Task: estimate the r2SCAN meta-GGA result for a (100)-oriented surface of Co2Ru in C2/m (thickness t = 9.0 Å) (remark: doubtful: it includes the strain energy of another functional's geometry).
Answer: surface energy 2.63 J/m²

Q: What does DFT-LDA give for the (10-11) surface of BaCd2Sb2 in P-3m1 (7.3 Å film) (remark: doubtful: it includes the strain energy of another functional's geometry)?
A: The surface energy is 0.43 J/m².

Q: What does PET-OMat-S (machine-learned potential) give for TaTiSi2 in R-3m (remark: without LO-TO splitting)?
A: The highest Γ-point phonon frequency is 376 cm⁻¹.

Q: What does GGA-PBE give for Zr substituting for Ta (ZrTa) in Ta2O5 in Cmmm (1/8 substitution)?
A: The energy of substitution is 0.67 eV.

Task: estimate the r2SCAN meta-GGA result for the (010) surface of Pd2SiGe in Pmc21 (18.5 Å film).
Answer: mean nearest-neighbour (NN) spacing 2.451 Å, slab thickness between the outermost nuclei 17.42 Å and minimum interatomic distance 2.361 Å

Task: estimate the GGA-PBE result for Si3Ge2Sn in Imm2.
Answer: volume per atom 23.9 Å³ per atom

Task: estimate the DFT-LDA result for a (11-20)-oriented surface of Cd2MgPAs in P3m1 (thickness t = 4.2 Å) (remark: doubtful: it includes the strain energy of another functional's geometry).
Answer: surface energy 0.70 J/m²

Q: What does GGA-PBEsol give for CuAgLa2Si2 in P-6m2?
A: The density of states within about 0.2 eV of the Fermi energy is 0.652 states/eV per atom.